Calculated properties

Al2As3In4P2Sb in Pm, no. 6 by DFT-PBEsol => energy of mixing ΔE_mix (reference states: In2AlPAs2 and In2AlPSb2, both in space group Pm) 11.17 meV atom⁻¹